Simulation summary

trigonal BAl2As3 [P3m1] by PET-OMAD-S (machine-learned potential) (remark: without LO-TO splitting) → top zone-centre optical mode 619 cm^-1